With PBEsol on HSE06 geometries, we obtain for an interstitial H atom neighboring a Si-for-Al substitution in theta-Al2O3 (charge +1, spin 1/2, on the Al site with 4 O at a mean 1.77 Å, about C1 symmetry, nucleus: O with 1 Si at 1.70 Å and 3 Al at 2.01 to 2.13 Å, 2.15 Å from the atom with the most spin) (remark: this charge is never the stable one) an isotropic ¹⁷O hyperfine coupling a of -37.9 MHz, an axial ¹⁷O hyperfine coupling b (A∥ = a + 2b) of -8.04 MHz, a quadrupole coupling eQVzz/h of ¹⁷O of -3.32 MHz and a net spin on the atom (in its Voronoi cell) of 0.049 electrons.